Si18S35 (P1) / r2SCAN+rVV10 / shear modulus G: 23 GPa / modulus of elasticity: 56 GPa
Al4CO4 (P21) / DFT-HSE06 / computed band gap Eg: 3.68 eV
Ti2GeSe(101) slab (Pmma) / r2SCAN+rVV10 / surface formation energy: 1.54 J/m2
HoNiGe3(100) slab (Cmmm), non-spin-polarized / DFT-r2SCAN / surface formation energy: 1.19 J/m2
Co2TiSi(110) slab (Fm-3m), slab: large / learned potential, on a structure that it relaxed and DFT didn't / hydrogen adsorption energy predicted by a machine-learning interatomic potential on a structure optimised by the potential rather than by DFT: -0.89 eV / nitrogen adsorption energy predicted by a machine-learning interatomic potential on a structure optimised by the potential rather than by DFT: -1.63 eV / E_ads(H) − E_ads(N) from an MLIP (MLIP-relaxed structure, no DFT relaxation): 0.75 eV
Ba2CaPd3O6 (Fmmm) / r2SCAN+rVV10 / computed band gap Eg: 1.69 eV
Rb12HgU5Br36 (P-1) / r2SCAN+U / crystal density: 4.27 g/cm3 / energy above the convex hull of competing phases: 15 meV atom⁻¹
LiAcMo6Se6S2 (P1) / DFT-HSE06 / computed band gap Eg: 1.57 eV
GdTiNbO6 (Pnc2) / DFT-r2SCAN / maximum atomic magnetic moment μ_max: 6.87 μB / magnetization: 0.00 T / energy gain of the FM state over the most stable alternative spin configuration: -1 meV per magnetic atom
Hf2N2IBr (P21/m) / DFT-r2SCAN / magnetic moment per atom: 0.00 Bohr magnetons per atom
InAl3P4 (P-43m) / DFT-HSE06 / computed minimum direct energy gap: 2.40 eV / crystal density: 3.06 g/cm3 / energy above the convex hull of competing phases: 13 meV atom⁻¹
Ag4TeO5 (C2/c) / an optimally tuned hybrid (PBE-based, with a spin-orbit correction) / computed difference between the minimum direct gap and the fundamental gap with the optimally tuned hybrid functional: 0.00 eV